Q: What does r2SCAN give for BaRh2SnGe (P4/nmm)?
A: The formation energy from the elements is -0.66 eV atom⁻¹.

Task: estimate the r2SCAN result for W4MnB5 (No. 63).
Answer: formation energy from the elements -0.38 eV atom⁻¹

Task: estimate the PBE result for CaUSn6 (No. 225).
Answer: formation energy from the elements -0.27 eV atom⁻¹

Task: estimate the PBE result for Rb3LiPb4 (Cmcm).
Answer: formation energy from the elements -0.24 eV atom⁻¹

In the lab, MnTe2 (Pa-3) shows a formation enthalpy of -30 kcal/mol (298 K).
Q: What does HSE06 give for MnTe2 (No. 164)?
A: The formation energy from the elements is -0.35 eV atom⁻¹.

Task: estimate the r2SCAN result for RhBC4N4 (No. 119).
Answer: formation energy from the elements 0.11 eV atom⁻¹

Q: What does PBE give for YAu6Cd (P4/mmm)?
A: The formation energy from the elements is -0.39 eV atom⁻¹.

Q: What does PBE give for HfTaSi (No. 129)?
A: The formation energy from the elements is -0.65 eV atom⁻¹.